Simulation summary

| Crystal | Space group | Case | Theory | Result |
|---|---|---|---|---|
| Bi4 Ga4 In6 O21 Sc2 | Cm | - | r2SCAN | contrast of the reflectance between polarisations at 633 nm 12 points; mean ε2 of the transitions between bands from 800 to 2500 nm 1.1; mean absorption of a small sphere in water from 700 to 1350 nm 28.6 μm² per μm³; mean absorption of a small sphere in water from 400 to 700 nm 15.0 μm² per μm³ |
| Ba1 Bi4 K1 O12 Sr2 | P1 | - | r2SCAN | contrast of the reflectance between polarisations at 633 nm 2 points; redness a* less yellowness b* 5.0 |
| CuC₅O₂N₂H₃Br | Pmc2₁ | - | r2SCAN | contrast of the reflectance between polarisations at 633 nm 3 points |
| Li1 N1 O3 Sc3 | Pm-3m | - | r2SCAN | contrast of the reflectance between polarisations at 633 nm 0 points; mean ε2 of the transitions between bands from 800 to 2500 nm 1.0; mean absorption of a small sphere in water from 700 to 1350 nm 37.6 μm² per μm³; mean absorption of a small sphere in water from 400 to 700 nm 17.0 μm² per μm³ |
| Hf3 Mg1 N4 | Pm-3m | wavelength: 633, thickness: 10 | r2SCAN | contrast of the reflectance between polarisations at 633 nm 0 points |
| Al1 Ni1 Si1 | F-43m | - | r2SCAN | contrast of the reflectance between polarisations at 633 nm 0 points; mean ε2 of the transitions between bands from 800 to 2500 nm 6.8; mean absorption of a small sphere in water from 700 to 1350 nm 4.8 μm² per μm³; mean absorption of a small sphere in water from 400 to 700 nm 20.0 μm² per μm³ |
| Cu1 S2 Zn1 | I-42d | - | r2SCAN | contrast of the reflectance between polarisations at 633 nm 2 points; mean ε2 of the transitions between bands from 800 to 2500 nm 10.1; mean absorption of a small sphere in water from 700 to 1350 nm 37.7 μm² per μm³; mean absorption of a small sphere in water from 400 to 700 nm 10.1 μm² per μm³ |
| Hf2 Lu1 Mg1 N4 | Imma | - | r2SCAN | contrast of the reflectance between polarisations at 633 nm 5 points; mean ε2 of the transitions between bands from 800 to 2500 nm 1.1; mean absorption of a small sphere in water from 700 to 1350 nm 35.5 μm² per μm³; mean absorption of a small sphere in water from 400 to 700 nm 4.8 μm² per μm³ |
| Lu1 Mn2 Pb1 Te8 | P4mm | wavelength: 633, thickness: 10 | r²SCAN+rVV10 | contrast of the reflectance between polarisations at 633 nm 26 points; redness a* less yellowness b* 32 |
| Li3 N6 O10 Y13 | R3m | - | r2SCAN | contrast of the reflectance between polarisations at 633 nm 69 points; mean ε2 of the transitions between bands from 800 to 2500 nm 10.0; mean absorption of a small sphere in water from 700 to 1350 nm 30.2 μm² per μm³; mean absorption of a small sphere in water from 400 to 700 nm 12.7 μm² per μm³ |
| half-Heusler MnPtSn | - | - | r2SCAN | contrast of the reflectance between polarisations at 633 nm 0 points |
| Al11 Cu5 Li16 | F-43m | - | r2SCAN | contrast of the reflectance between polarisations at 633 nm 0 points; redness a* less yellowness b* 60 |
| Al1 Cu3 S4 | I-42m | - | r2SCAN | contrast of the reflectance between polarisations at 633 nm 9 points; mean ε2 of the transitions between bands from 800 to 2500 nm 9.6; mean absorption of a small sphere in water from 700 to 1350 nm 37.6 μm² per μm³; mean absorption of a small sphere in water from 400 to 700 nm 8.5 μm² per μm³ |
| Ag2 Ba2 K1 Li1 Po2 Te4 | Pmmn | - | r²SCAN+rVV10 | contrast of the reflectance between polarisations at 633 nm 35 points; redness a* less yellowness b* 30 |
| N5 O2 Sc7 | R-3m | - | r2SCAN | contrast of the reflectance between polarisations at 633 nm 26 points; mean ε2 of the transitions between bands from 800 to 2500 nm 10.9; mean absorption of a small sphere in water from 700 to 1350 nm 33.7 μm² per μm³; mean absorption of a small sphere in water from 400 to 700 nm 10.3 μm² per μm³ |
| C17H50Br | P1 | - | r2SCAN | contrast of the reflectance between polarisations at 633 nm 53 points |
| Ba3 In1 O12 Ta4 | Im-3m | - | r2SCAN | contrast of the reflectance between polarisations at 633 nm 0 points; redness a* less yellowness b* 56 |
| BaTaO3 | Pm-3m | - | r2SCAN | contrast of the reflectance between polarisations at 633 nm 0 points |
| Cu5 Rb3 Se5 | Imm2 | - | r²SCAN+rVV10 | contrast of the reflectance between polarisations at 633 nm 4 points |